First-principles data

When the reaction Ti(NMe2)4 → C8H23N4Ti* + H* (by C-H scission; Ti(NMe2)4 = tetrakis(dimethylamido)titanium) at a full inhibitor layer of bis(dimethylamino)dimethylsilane (bound by SiMe2(NMe2)2 → SiC6H17N2* + ½ H2; 1.9 per nm²), less one molecule per cell, on bare Ru(0001) (1.57 nm² cell) is calculated with r2SCAN+rVV10, the Bader charge of the reacting C atom at the transition state is 0.28 e and the Bader charge of the reacting H atom at the transition state is -0.09 e.
We ran r2SCAN+rVV10 on the reaction Hf(MeCp)2Me(OMe) → C14H19HfO* + H* (by C-H scission; Hf(MeCp)2Me(OMe) = methoxo(methyl)bis(methylcyclopentadienyl)hafnium) on clean (110) facet of W (lateral cell area: 1.13 nm²) (remark: crowded by its periodic images) and found that its Bader charge of the reacting C atom at the transition state is -0.41 e and its Bader charge of the reacting H atom at the transition state is -0.13 e.
We ran r2SCAN+rVV10 on the etch step CH3F(g) → CH3 (on 3 Mo) + F (on 3 Mo) (CH3F breaking its C-F bond) on bare Mo(110) (1.12 nm² cell) and found that its Bader charge of the reacting C atom at the transition state is -0.09 e and its Bader charge of the reacting F atom at the transition state is -0.64 e.
When the reaction Hf(OtBu)4 → C16H35HfO4* + H* (by C-H scission; Hf(OtBu)4 = tetrakis(tert-butoxo)hafnium) at a full inhibitor layer of acetylacetone (enol) (bound by Hacac → C5H7O2* + ½ H2; 2.7 per nm²) on clean (111) facet of Cu (lateral cell area: 1.48 nm²) is calculated with r2SCAN+rVV10 (remark: the inhibitors move aside, over an unknown barrier), the Bader charge of the reacting C atom at the transition state is -0.18 e and the Bader charge of the reacting H atom at the transition state is -0.11 e.